Simulation summary

Q: What does r2SCAN+rVV10 give for a rutile TiO2 supercell (8 formula units) containing 1 interstitial H plus 1 Al substituting for Ti (pseudomorphic (110) film on IrO2, lowest-energy arrangement identified, space group P1, parent rutile axes, a ≤ b) (remark: not checked against measurements; undoped rutile TiO2 comes out much too soft; includes local shifts around the defects)?
A: The average Ti polar off-centering along a is 0.013 Å, the b component of the average Ti polar displacement is 0.021 Å and the average polar displacement of Ti along c is 0.188 Å.